DFT results

GeSi2N4 (Pm) | r2SCAN+D3(BJ)-ATM (remark: doubtful: it includes the strain energy of another functional's geometry) | formation enthalpy -0.9 eV per atom
TiW2 (Fmmm) | DFT (PBEsol) | formation enthalpy 0.0 eV per atom